gaseous WH3 (name: tungsten trihydride) was studied in CCSD(T)//ωB97X-D3(BJ) (remark: not checked against measurements), where its VIE equals 8.67 eV, its electron affinity at the fixed neutral geometry equals 0.49 eV, its electron affinity (adiabatic) equals 0.94 eV and its anion vertical detachment energy equals 1.51 eV.
Within PBE0-D3(BJ)//ωB97X-D3(BJ), gaseous BMe2(NEt2) (name: (diethylamino)dimethylborane) is found to have a VIE of 8.54 eV.
Within B2GP-PLYP-D3(BJ)//ωB97X-D3(BJ), gaseous GaMe(OH) (name: hydroxo(methyl)gallium) (remark: not checked against measurements) is found to have a VIE of 7.70 eV, an adiabatic ionization energy of 6.68 eV, an electron affinity at the fixed neutral geometry of 0.95 eV, an electron affinity (adiabatic) of 1.30 eV and an anion vertical detachment energy of 1.54 eV.
Within CCSD(T)//ωB97X-D3(BJ), gaseous ZrMe4 (name: tetramethylzirconium) (remark: not checked against measurements) is found to have a VIE of 9.47 eV, an adiabatic ionization energy of 8.63 eV, an electron affinity (adiabatic) of 0.11 eV and an anion vertical detachment energy of 0.65 eV.
Within r2SCAN-D4//ωB97X-D3(BJ), gaseous ZnCl2(PH3) (name: dichloro(phosphine)zinc) (remark: not checked against measurements) is found to have a VIE of 9.76 eV, an adiabatic electron affinity EA_ad (anion fragments into a weakly bound complex) of 0.91 eV and a VDE (fragmented anion, loosely held together) of 2.68 eV.
gaseous Hf(OMe) (name: methoxohafnium) was studied in B2GP-PLYP-D3(BJ)//ωB97X-D3(BJ) (remark: not checked against measurements), where its VIE equals 6.24 eV and its adiabatic ionization energy equals 6.03 eV.
gaseous Si2H4 (name: disilene) was studied in B2GP-PLYP-D3(BJ)//ωB97X-D3(BJ), where its VIE equals 7.93 eV, its adiabatic ionization energy equals 7.79 eV and its electron affinity (adiabatic) equals 1.15 eV.
gaseous CrBr2 (name: chromium dibromide) was studied in PBE0-D3(BJ)//ωB97X-D3(BJ) (remark: not checked against measurements), where its VIE equals 9.45 eV, its adiabatic ionization energy equals 9.35 eV, its electron affinity at the fixed neutral geometry equals 2.42 eV and its electron affinity (adiabatic) equals 2.76 eV.
gaseous SiMeF2 (name: difluoro(methyl)silicon) was studied in PBE0-D3(BJ)//ωB97X-D3(BJ) (remark: not checked against measurements), where its VIE equals 9.03 eV, its adiabatic ionization energy equals 7.74 eV, its electron affinity at the fixed neutral geometry equals 0.84 eV and its anion vertical detachment energy equals 2.06 eV.
gaseous AsH2(NMe2) (name: (dimethylamino)arsine) was studied in CCSD(T)//ωB97X-D3(BJ) (remark: not checked against measurements), where its VIE equals 8.64 eV and its adiabatic ionization energy equals 7.84 eV.
Within r2SCAN-D4//ωB97X-D3(BJ), gaseous SnH3 (name: tin trihydride) (remark: not checked against measurements) is found to have a VIE of 8.51 eV, an adiabatic ionization energy of 7.75 eV, an electron affinity at the fixed neutral geometry of 1.24 eV, an electron affinity (adiabatic) of 1.84 eV and an anion vertical detachment energy of 2.24 eV.
Within ωB97M-V//ωB97X-D3(BJ), gaseous Ni(OMe) (name: methoxonickel) (remark: not checked against measurements) is found to have a VIE of 7.99 eV, an adiabatic ionization energy of 7.86 eV and an electron affinity at the fixed neutral geometry of 0.96 eV.